Calculated properties

- Zn4Se3Te in P3m1: PBEsol electron effective mass 0.09 m0